DFT results

| Crystal | Case | Method | Remark | Free energy rise between the two structures that determine the ωB97M-V barrier (25 °C) [kJ/mol] |
|---|---|---|---|---|
| aqueous cleavage of the Si-O bond of Si(CH3)3-OSi(OH)3 (a cluster model of a silylated oxide or low-k film) by acid hydrolysis with H3O⁺ | 3 further explicit waters, etchant at 1 mol/L, direct path with no adduct | B3LYP-D4/C-PCM | this method missed its lab check; probably too high, as the hydronium must stay beside the bond | 100.8 |
| aqueous cleavage of the Si-O bond of Si(OH)2-O in the ring Si(OH)2O(Si(OH)2O)2 (a cluster model of strained SiO2) by HF with H3O⁺ | 3 further explicit waters, etchant at 1 mol/L, its parts already together, associative path | B3LYP-D4/C-PCM | this method missed its lab check | 42.1 |
| breaking of the Ga-N bond in a cluster model of GaN, Ga(OH)2(H2O)-NHGa(OH)2(H2O), on reaction with OH⁻ in the aqueous phase | 3 further explicit waters, etchant at 1 mol/L, hydrolysis | B3LYP-D4/C-PCM | this method missed its lab check; the metal has fewer neighbors than in many solids, so may react far more easily than its film; the metal may hold too few waters; ωB97M-V's barriers on metals are below measured ones; forms with a further bridge, which can be much lower, were left out | 68.9 |
| the aqueous cleavage of the Si-N bond of Si(NHSiH3)2(NH2)-NH2 (a cluster model of silicon nitride) by acid hydrolysis with H3O⁺ | 3 further explicit waters, etchant at 1 mol/L, associative path | B3LYP-D4/C-PCM | this method missed its lab check; the vibrations don't confirm a saddle; ωB97M-V's Si-N barriers are far below those from measured etch rates | 29.9 |
| aqueous oxidation of the Si-Si bond of Si(SiH3)2(OH)-SiH3 (a cluster model of silicon) by H2O2 with F⁻ | 3 further explicit waters, etchant at 1 mol/L, its parts already together, multistep oxidation | B3LYP-D4/C-PCM | this method missed its lab check | 78.8 |
| aqueous Si–N bond hydrolysis in the silicon nitride model cluster Si(NH2)3-NHSiH3 with assistance from H2PO4⁻ | 3 further explicit waters, etchant at 1 mol/L, associative path | B3LYP-D4/C-PCM | this method missed its lab check; another path, with a much lower barrier, may be taken instead; ωB97M-V's Si-N barriers are far below those from measured etch rates | 27.8 |
| wet-etch step in which HF in water breaks the Si-O bond of the SiO2 cluster model Si(OSiH3)F2-OSiH3 | no further explicit waters, etchant at 1 mol/L, associative path | B3LYP-D4/C-PCM | this method missed its lab check | 118.0 |
| the aqueous cleavage of the Si-Si bond of SiH(OSiH3)(SiH3)-SiH3 (a cluster model of silicon's native oxide) by F⁻ | 3 further explicit waters, etchant at 1 mol/L, associative path | B3LYP-D4/C-PCM | this method missed its lab check; B3LYP-D4 and ωB97M-V disagree, so the saddle may be misplaced | 95.2 |
| Si–O bond-breaking reaction of the SiO2 model cluster Si(OSiH3)3-OH with HF and H3PO4 in water | 3 further explicit waters, etchant at 1 mol/L, its parts already together, associative path | B3LYP-D4/C-PCM | this method missed its lab check | 58.0 |
| aqueous germanium–hydrogen bond oxidation in the Ge(SiH3)F2–H cluster model of SiGe with HO2⁻ as the oxidizing agent | 3 further explicit waters, etchant at 1 mol/L, multistep oxidation | B3LYP-D4/C-PCM | this method missed its lab check; ωB97M-V's barriers for Ge and SiGe are far above those from measured etch rates | 102.7 |
| oxidative attack of H2O2 on the Si–Si bond of SiHF2–SiH3 (a cluster representing silicon) in water | 3 further explicit waters, etchant at 1 mol/L, multistep oxidation | B3LYP-D4/C-PCM | this method missed its lab check | 54.3 |
| oxidation of the Si–Si bond in the silicon cluster model Si(SiH3)(OH)F-SiH3 by HO2⁻ in aqueous solution | 3 further explicit waters, etchant at 1 mol/L, multistep oxidation | B3LYP-D4/C-PCM | this method missed its lab check | 45.1 |